When Cs2BrF (P4/nmm) is calculated with r2SCAN+rVV10, the electron mass (in the ab plane) is 0.41 m_e and the electron mass (along c) is 0.58 m_e.
We ran r2SCAN on the Mg-Au compound Mg3Au5 (Cmmm) and found that its nearest neighbours (Mg–Au) is 2.70 Å and its nearest neighbours (Au–Au) is 2.82 Å.
We ran r2SCAN on the silver copper ruthenium fluoride AgCu2RuF8 (P-1) and found that its bulk over shear modulus is 3.05, its longitudinal sound speed is 3.74 km/s, its transverse sound speed is 1.79 km/s, its mean sound speed is 2.01 km/s, its Debye temperature is 254 K and its minimum lattice thermal conductivity is 0.73 W/(m K).
We ran r2SCAN+U on UIn2Br2Cl4 (C2/m) and found that its electron density of states mass is 16 m_e, its effective density of conduction states at 300 K is 1.6e+21 per cm³, its distance to the next conduction band of its spin is 0.00 eV, its distance to the conduction bottom of the other spin is 0.93 eV, its hole mass is 5.3 m_e and its hole density of states mass is 5.3 m_e.
We ran r2SCAN on Ti3Ni2Zn3 (P-62m) and found that its nearest neighbours (Ti–Ni) is 2.49 Å and its nearest neighbours (Ni–Zn) is 2.60 Å.
We ran r2SCAN on B19 PdTi and found that its energy of formation is -0.55 eV/atom.
When the La-Pd-Ag compound La6PdAg2 (Amm2) is calculated with r2SCAN, the states at the Fermi level per eV per atom of its element (La 5d) is 1.07, the states at the Fermi level per eV per atom of its element (La 4f) is 0.10, the states at the Fermi level per eV per atom of its element (Pd 4d) is 0.097 and the states at the Fermi level per eV per atom of its element (Ag 4d) is 0.050.
When the strontium palladium bismuth antimonide Sr2Pd6BiSb (C2/m) is calculated with r2SCAN, the field gradient Vzz (Sr) is 0.76 ×10²¹ V/m², the field gradient's asymmetry (Sr) is 0.04, the quadrupole coupling size (Sr) is 5.60 MHz, the highest NQR line (Sr) is 0.933 MHz, the field gradient Vzz (Bi) is 30.3 ×10²¹ V/m² and the field gradient's asymmetry (Bi) is 0.03.
When the Mo-Ga compound MoGa (P4/nmm) is calculated with r2SCAN, the field gradient Vzz (Mo) is -2.06 ×10²¹ V/m², the field gradient's asymmetry (Mo) is 0.00, the quadrupole coupling size (Mo) is 1.09 MHz, the highest NQR line (Mo) is 0.328 MHz, the field gradient Vzz (Ga) is -8.19 ×10²¹ V/m² and the field gradient's asymmetry (Ga) is 0.00.
We ran r2SCAN with spin–orbit coupling on the Ti-Ni-Pt compound TiNiPt6 (P4/mmm) and found that its orbital moments (spins along c, Ni) is 0.060 μB and its orbital moments (spins along a, Ni) is 0.060 μB.
When W2NaO2Br6 (Imm2) is calculated with r2SCAN+U+rVV10, the energy of formation is -1.20 eV/atom.
We ran r2SCAN on the strontium gallium nitride Sr5Ga2N4 (Cmce) and found that its log moment slope with log volume is 1.55 and its hydrostatic bulk modulus is 56.0 GPa.
We ran r2SCAN on the copper gold silicide CuAu4Si (P4/mmm) and found that its energy of formation is 0.07 eV/atom.
When MgMn5TiP6O24 (P1) is calculated with r2SCAN+U, the field gradient Vzz (Mg) is 1.38 ×10²¹ V/m², the field gradient's asymmetry (Mg) is 0.96, the quadrupole coupling size (Mg) is 6.65 MHz, the highest NQR line (Mg) is 1.77 MHz, the field gradient Vzz (Ti) is -2.22 ×10²¹ V/m² and the field gradient's asymmetry (Ti) is 0.76.
We ran r2SCAN+rVV10 on K2PbZn2S4 (C2/m) and found that its band centre from the valence band top (filled shells, Zn 3d) is -6.96 eV, its electrons per atom (filled shells, S 3p) is 5.1 and its band centre from the valence band top (filled shells, S 3p) is -2.58 eV.
When Sc6PTe5 (C2/m) is calculated with r2SCAN, the nearest neighbours (Sc–P) is 2.53 Å and the nearest neighbours (Sc–Te) is 2.92 Å.